Calculated properties

When interstitial O next to interstitial O in cubic Y2O3 in Ia-3 (charge 0, atom: Y with 7 O at 2.22 to 2.36 Å, 2.2 Å from the defect) is calculated with r2SCAN ΔSCF (remark: such values missed their lab check, which had only other elements), the Y 3d BE shift referenced to the same crystallographic site in the pristine host is -0.25 eV, the ΔE<sub>B</sub>(Y 3d) relative to the perfect-crystal Y site average is -0.27 eV, the Y 3d BE shift due to initial-state effects, relative to the same lattice site in the pristine bulk is -0.25 eV and the final-state term of the Y 3d CLS (referenced to the equivalent site in the defect-free bulk) is 0.00 eV. We ran HISS on missing O atom near the interface of amorphous ZrO<sub>2</sub> with amorphous Al<sub>2</sub>O<sub>3</sub> (mixed Al/Zr coordination (2 Al, 1 Zr), 0.9 Å inside a-Al<sub>2</sub>O<sub>3</sub> from interface 1) (remark: one site in one model; shallow levels aren't counted; includes a wider rearrangement of the stack; a lower structure may be missing) and found that its stable charge state q at E<sub>F</sub> = E<sub>V</sub> (amorphous ZrO<sub>2</sub>) is 2 e and its equilibrium charge state at E<sub>F</sub> = E<sub>C</sub> in a-ZrO<sub>2</sub> is 0.00 e. We ran DFT (r2SCAN) on Mo<sub>2</sub>CoB<sub>2</sub> in No. 71 (remark: not checked against measurements) and found that its λ<sub>ep</sub> is 0.353, its transport electron-phonon coupling constant λ<sub>tr</sub> along a is 0.376, its b-axis transport EPC constant is 0.403, its c-axis transport electron–phonon coupling constant is 0.389 and its logarithmic mean phonon energy, ω<sub>log</sub> is 31.5 meV. When an N atom (in C6H14NSi; bonded to 2 C and Si; accepting an H bond from O) of the adsorbed product of the step O-H* + SiMe3(NC4H8) → O-SiMe2(NC4H8)* + CH4 on α-cristobalite SiO<sub>2</sub>(101) slab with single (Q3) silanols at a coverage of 4.9 nm⁻² (coverage = 0.61/nm2) is calculated with HSE06 ΔSCF on r2SCAN+rVV10 geometries (remark: its lab check passed, but had no case like this; the product may have lower forms), the N 1s core-electron binding energy (CEBE) from the adsorbate-free substrate's vacuum level on a scale anchored to one measured line is 404.33 eV. We ran ωB97M-V/SMD//B3LYP-D4 on the intermediate in the aqueous cleavage of the Si-C bond of Si(OSiH3)3-CH3 (a cluster model of a low-k organosilicate) by OH⁻ with N(CH3)4⁺ (3 further explicit waters, etchant at 1 mol/L, its parts already together, associative path; at this point: adduct) and found that its Si–C(leaving group) Wiberg bond index is 0.76, its IAO partial charge of the central Si is 1.74 e and its leaving C atom charge (IAO) is -0.91 e. We ran transition-state theory on r2SCAN+rVV10 on the reaction SiH3Cl(g) → SiH3* + Cl* (dissociative adsorption; SiH3 goes to the Ge atom and Cl to the Si atom) at neighbouring atoms of two dimers in one row (bare Si and bare Ge) on otherwise H-covered Si(001)-2×1 (2.36 nm² cell) (remark: this method missed its lab check on barriers) and found that its log10 of the rate in s⁻¹ per unoccupied site for gas-phase reactant at 1 Torr crossing the barrier at 400 °C is 2.8, its log10 of the rate in s⁻¹ per unoccupied site for gas-phase reactant at 1 Torr crossing the barrier at 600 °C is 2.7, its log10 of the rate in s⁻¹ per unoccupied site for gas-phase reactant at 1 Torr crossing the barrier at 800 °C is 2.7, its log10 of the rate in s⁻¹ per unoccupied site for gas-phase reactant at 1 Torr crossing the barrier at 1000 °C is 2.7, its log10 of the rate coefficient in s⁻¹ for crossing the barrier out of the adsorbed state at 400 °C is 10.7 and its log10 of the rate coefficient in s⁻¹ for crossing the barrier out of the adsorbed state at 600 °C is 11.1. When the three-step Rh(CH<sub>2</sub>CHCH<sub>2</sub>)(CO)<sub>2</sub>/SiH<sub>4</sub>/H<sub>2</sub> thermal ALD process for RhSi on Si-terminated RhSi(011) (MnP type, b < a < c setting) (doses: 10 Pa for 2 s then 100 Pa for 10 s then 100 Pa for 10 s, with 5 s purges) is calculated with a mean-field microkinetic model on RPBE//rev-vdW-DF2 (worse than guessing on published processes) (remark: this model missed its lab check; growth from the precursor alone may be false; the model has no sink for the precursor's carbon, so any that stays limits growth; unlimited, CVD-like growth from an endless supply of gas, with solid C favoured; the amount may depend on the film's assumed reach), the net Rh atom uptake per ALD cycle at 300 °C is 13 atoms/nm² and the net Si atom uptake per ALD cycle at 300 °C is 17 atoms/nm². When ring-C6 adsorbed on Si-terminated CoSi2(111) (ring-C6: a ring of bare carbon atoms) is calculated with RPBE//rev-vdW-DF2 (remark: the same calculation in rev-vdW-DF2 missed its lab check), the E<sub>f</sub> (vs. CH<sub>4</sub>(g), H<sub>2</sub>(g)) is 14.88 eV. We ran B3LYP-D4/C-PCM with no outer waters on the monocation [AuCl<sub>2</sub>(H<sub>2</sub>O)<sub>2</sub>]⁺ in water solution (S = 0 state in square-planar geometry) and found that its length of the O–H bond to the most positive H atom is 0.978 Å, its ZPE is 140.3 kJ/mol and its coordination number of Au is 4. We ran DFT (r2SCAN) on Mg at the bcc Mo Σ9 (114)[1-10] symmetric tilt GB (0.84 nm² per solute atom) (remark: not checked against measurements) and found that its solute segregation energy at the as-cleaved fracture surface, no redistribution to more stable sites, relative to a substitutional site in bulk Mo (negative means attraction to the surface) is -1.88 eV. When the gas-phase reaction CH3CCH → CH2CCH + H is calculated with ωB97M(2)//PBE0-D3(BJ), the ΔH<sub>r</sub>(T = 298 K) is 385.9 kJ/mol. When an ordered monolayer of the alcohol C18H38O (R-OH → RO* + ½ H2, R = octadecyl) on pristine Ru(0001) (packing density 4.54 molecules/nm², 2 per supercell) is calculated with r2SCAN+rVV10 on rev-vdW-DF2 geometries (remark: not checked against measurements), the ΔE<sub>rxn</sub> per molecule (vs uncoated surface + gas, negative if favourable) is -2.37 eV and the substrate workfunction (WF) before SAM deposition is 5.16 eV. We ran ωB97M-V//r2SCAN+rVV10 on the reaction O-Zr(C5H5)(NMe2)2* → O-Zr(C5H5)(NMeCH2)* + HNMe2 (hydrogen transfer between ligands; following O-H* + ZrCp(NMe2)3 → O-Zr(C5H5)(NMe2)2* + HNMe2; the grafted Zr is bonded to two O of the surface) on hydroxylated monoclinic ZrO2(-111), with 4.5 bridging OH per nm² (1.33 nm² cell) (remark: not checked against measurements) and found that its forward reaction barrier, E<sub>a</sub>,fwd is 2.24 eV, its backward barrier from the adsorbed products is 0.46 eV and its maximum uphill energy along the full pathway through desorption, from any state to any later one is 2.47 eV. When Co at an interstitial site (Co<sub>i</sub>) in m-hafnium oxide (defect charge +3, spin quantum number 1, point symmetry close to -1 (C<sub>i</sub>)) is calculated with PBEsol on HSE06 geometries (remark: another electronic state than HSE06's), the sum of Co atomic spin populations is 1.58 electrons, the sum of Hf atomic spin populations is 0.01 electrons and the sum of O atomic spin populations is 0.42 electrons. We ran LAK on r2SCAN geometries on an O atom (bonded to 2 Ga and 1 Zn; 1.61 Å from the defect) at interstitial H (charge -1; as a hydroxyl; nearest metals Ga at 2.4 Å, Ga at 2.4 Å, Ga at 2.5 Å, Ga at 2.5 Å and Ga at 2.6 Å) in Ga-Zn-O in the amorphous phase (Ga:Zn at. ratio 2:1) (remark: such values missed their lab check; a learned potential made the glass; metals trap two of the electrons, and in HSE06 such forms are almost never as stable as charge +1) and found that its ¹⁷O C_Q is 3.98 MHz. We ran r2SCAN+rVV10 on a fully strained (unrelaxed in-plane) epitaxial Ir layer on Ti(0001) and found that its ε = (a<sub>∥</sub> − a<sub>0</sub>)/a<sub>0</sub>, with a<sub>0</sub> from the film's own fcc (111) is 8.0 %. We ran rev-vdW-DF2 on an ordered monolayer of the phosphonic acid C6H7O3P (R-PO(OH)2 → RPO3* + H2, R = phenyl) on pristine W(110) (packing density 3.54 molecules/nm², 1 per supercell) (remark: this kind of calculation missed its lab check; such changes were mostly too negative) and found that its work function shift relative to the uncoated surface is -1.83 eV. We ran harmonic transition-state theory on rev-vdW-DF2 on *SiH<sub>2</sub>F<sub>2</sub> → *SiH<sub>2</sub>F + *F on TaSi<sub>2</sub>(10-12) (Si-terminated) (remark: this method missed its lab check on barriers) and found that its log10 k<sub>f</sub>(200 °C) in s⁻¹ is 6.8, its log10 k<sub>f</sub>(300 °C) in s⁻¹ is 7.8, its log10 k<sub>f</sub>(400 °C) in s⁻¹ is 8.6, its log10 of the reverse rate constant in s⁻¹ at 300 °C, per site at unit coverages is 8.3 and its log₁₀ of the surface reaction probability per collision from the gas phase at 300 °C is -2.4. When H<sub>2</sub>O uptake by the [AsO<sub>2</sub>(HO<sub>2</sub>)<sub>2</sub>]⁻ anion in aqueous solution yielding the [AsO<sub>2</sub>(HO<sub>2</sub>)<sub>2</sub>(OH)]²⁻ dianion and H⁺ (ligand, in any protonation state: peroxide) is calculated with PBE0-D3(BJ)/SMD//B3LYP-D4 with 12 explicit outer waters (remark: the same calculation in ωB97M-V/SMD missed its lab check; the method's mean absolute error on like measurements is 2.2 log units; a structure keeps a stray imaginary mode), the negative base-10 logarithm of the acid dissociation constant at 25 °C is 9.9. We ran r2SCAN with half a core hole on an O atom (neighbours Ga at 1.85 Å (which has 4 O), In at 2.13 Å (5 O), In at 2.14 Å (5 O)) in InGaZnO<sub>4</sub> (amorphous, low density, 4.75 g/cm³) (quenched, defect-free, sample ID 1, 1 eV broadening applied, energy calibrant: measured ZnO peak) (remark: such values missed their lab check; a learned potential made the glass) and found that its oxygen K-edge photoabsorption onset (defined by σ reaching 0.25 Mb) is 531.57 eV, its spectral centroid E<sub>c</sub> of the oxygen K-edge absorption in the range 528 to 548 eV is 538.75 eV, its O K-edge XAS peak position (1st of 3 peaks) is 535.5 eV, its energy of the 2nd of 3 peaks in the O K-edge XANES is 538.5 eV and its photon energy at the 3rd of 3 O K-edge absorption maxima is 541.0 eV. When one H2O molecule in a-SiOCN (11 at.% H, Si<sub>40</sub>O<sub>40</sub>N<sub>18</sub>C<sub>10</sub>H<sub>14</sub> supercell) (at the limiting constriction of one cell, ringed by 10 Si, 3 C, 2 N and 5 O atoms, centre 2.29 Å from the nearest atom of the unperturbed matrix, nearest contact H–O at 1.59 Å) is calculated with r2SCAN+rVV10 (remark: not checked against measurements; the glass is a bond-switching model; for the intact gas, which may also react with the glass), the E<sub>a</sub> for permeation (highest transition state on the easiest route through the glass vs. the free gas) is 0.10 eV, the overall diffusion barrier along the optimal minimum-energy path (MEP) through the glass, referenced to the lowest-energy site is 0.84 eV and the zero-point energy (ZPE) correction to the energy barrier for permeation is 0.10 eV. When C at an interstitial site (C<sub>i</sub>) in scandium trialuminide (Al<sub>3</sub>Sc) in No. 221 (most favorable position, C surrounded by 4 Al and 2 Sc atoms, supplied by CH<sub>4</sub> decomposition with H<sub>2</sub> evolution) is calculated with DFT (r2SCAN) (remark: not checked against measurements), the solution energy without ZPE correction is 2.28 eV and the ZPE-corrected solution energy is 1.73 eV. We ran DFT (r2SCAN) on heavily antimony-doped Si<sub>3</sub>Ge (P-4m2) with 4.17% silicon-site substitution (1.5×10²¹ cm⁻³) (ordered alloy, periodic array of neutral dopants, site beside 2 Si and 2 Ge, at the undoped r2SCAN lattice, site symmetry mm2, no spin-orbit coupling) (remark: not checked against measurements; another form is close in energy, and other methods may prefer it) and found that its zone-folding-corrected Fermi velocity ratio v<sub>F</sub>(doped)/v<sub>F</sub>(undoped band) is 0.99, its Bloch spectral weight of the unfolded band at the Fermi level E<sub>F</sub> is 96 %, its relative Sb weight in the band's Fermi-surface states is 8.2 % and its site-projected band weight at the Fermi surface (replaced atom, before doping) is 3.0 %. We ran PBEsol ΔSCF on r2SCAN geometries on Ga on Hf's site next to N on O's site in HfZrO4 in Pc (polar orthorhombic phase, Hf and Zr in alternate (001) planes, charge -2, on the O site with 2 Hf at 2.12 to 2.24 Å and 2 Zr at 2.15 to 2.26 Å, atom: Ga with 4 O at 1.94 to 2.30 Å and 1 N at 1.95 Å, part of the defect) (remark: such values missed their lab check, which had only other elements) and found that its Ga 2p core-level binding energy shift relative to substitutional Ga on the Hf site in charge state -1 is -0.38 eV. When a surface N atom (bonded to 3 Si; 2.7 Å below the surface's top heavy atom; one of 12 alike) of β-Si3N4(0001) with 6.0 F and 6.0 NH per nm² is calculated with r2SCAN on r2SCAN+rVV10 geometries, the N Bader charge (ground state) is -2.32 e, the net Bader charge of the core-ionized nitrogen atom, core-hole charge included is -1.72 e and the range (max − min) of N 1s shifts over like atoms in the initial-state approximation is 0.13 eV. We ran ωB97X-D3(BJ) on gaseous TaHF2⁺ (doublet, cation of: difluorohydridotantalum) and found that its interatomic distance d(Ta-H) is 1.739 Å, its centre-to-ligand Ta–F distance is 1.803 Å, its F–Ta–F valence angle is 120 degrees, its minimum bond angle θ(F–Ta–H) is 110 degrees and its largest F–Ta–H bond angle is 111 degrees. When the gas-phase dissociative electron attachment e⁻ + CClI3 → CClI2⁻ + I is calculated with r2SCAN-D4//ωB97X-D3(BJ) (remark: not checked against measurements), the reaction threshold energy from thermochemistry at 0 K is -0.92 eV. We ran harmonic transition-state theory on optB88-vdW//rev-vdW-DF2 on the reaction Hf(N(CH3)2)2(NH)* → Hf(N(CH3)2)2* + NH* on Hf/N-terminated HfN(100) (remark: the same calculation in rev-vdW-DF2 missed its lab check on barriers; the program warned about an electronic state) and found that its log10 k<sub>f</sub>(200 °C) in s⁻¹ is -7.4, its log10 k<sub>f</sub>(300 °C) in s⁻¹ is -3.8, its log10 k<sub>f</sub>(400 °C) in s⁻¹ is -1.3 and its log10 of the reverse rate constant in s⁻¹ at 300 °C, per site at unit coverages is 7.9. We ran r2SCAN+rVV10 on rescaled PBEsol geometries on the Ru solute atom at the (111) surface of copper (Cu) in No. 225 (substitutional Ru on a first-layer Cu site at the base of the {100}-microfaceted (A) step of unreconstructed (557), terrace width 12.4 Å, Ru spacing 7.6 Å along the step) and found that its Ru magnetic moment is 0.8 μ_B. When the reaction H2* + Cl* → HCl* + H* on Al/Ni-terminated NiAl(110) precovered with 8.5 Cl per nm² (0.94 nm² cell) is calculated with harmonic transition-state theory on r2SCAN+rVV10//rev-vdW-DF2 (remark: the same calculation in rev-vdW-DF2 missed its lab check on clean surfaces' barriers; the barrier may be too high, as the path starts above the reactants' lowest state; the layer rearranges into a higher form than its reference, and a lower one may exist), the base-10 logarithm of the per-site forward rate constant in s⁻¹ at 200 °C and unit coverages is -2.5, the base-10 logarithm of the per-site forward rate constant in s⁻¹ at 300 °C and unit coverages is -0.5, the base-10 logarithm of the per-site forward rate constant in s⁻¹ at 400 °C and unit coverages is 1.0 and the log10 of the reverse rate constant in s⁻¹ at 300 °C, per site at unit coverages is 3.7. We ran ωB97X-D3(BJ) on the gas-phase ligand exchange Ir(acac)(CO)2 + Al(C2H5)3 → Ir(C2H5)(CO)2 + Al(C2H5)2(acac) (acac: acetylacetonate) and found that its entropy change of the reaction at 298 K and 1 bar is -8.2 J/(mol K) and its ZPE contribution to the enthalpy of reaction is -0.4 kJ/mol. We ran DFT (LDA) on anatase TiO2 with 1 Sc for Ti and 1 F for O in 8 formula units (lowest arrangement found, stress-free) (remark: the same calculation in r2SCAN+rVV10 missed its lab check; these methods wrongly put other TiO2 phases below rutile) and found that its E<sub>rel</sub> (rutile reference) is -10.5 meV per formula unit.